Within DFT (r2SCAN), Rh4SnAs3 (space group No. 44) is found to have a N(E_F) of 0.36 per eV per atom. Within DFT (r2SCAN), PdPtAu4 (space group No. 38) is found to have a N(E_F) of 0.31 per eV per atom. PdGa6Al (space group No. 12) was studied in DFT (r2SCAN), where its N(E_F) equals 0.31 per eV per atom. Within DFT (r2SCAN), Th2Pd (space group I4/mcm) is found to have a N(E_F) of 0.97 per eV per atom. Ba6Sb2I3Cl (space group No. 12) was studied in r2SCAN+rVV10, where its N(E_F) equals 0.39 per eV per atom. YAg2Sn (space group No. 59) was studied in DFT (r2SCAN), where its N(E_F) equals 0.39 per eV per atom. Sr5InSi2 (space group No. 140) was studied in DFT (r2SCAN), where its N(E_F) equals 0.37 per eV per atom. Within DFT (r2SCAN), Mg4Ir2GeSi (space group P-6m2) is found to have a N(E_F) of 0.22 per eV per atom. CrCoIrAl (space group No. 216) was studied in DFT (r2SCAN), where its N(E_F) equals 0.33 per eV per atom. Sr2Zn4AlGe3 (space group P-4m2) was studied in DFT (r2SCAN), where its N(E_F) equals 0.22 per eV per atom. Within DFT (r2SCAN), β-TiPt is found to have a N(E_F) of 1.24 per eV per atom. Within r2SCAN+rVV10, PtIrTe4 (space group No. 10) is found to have a N(E_F) of 0.24 per eV per atom.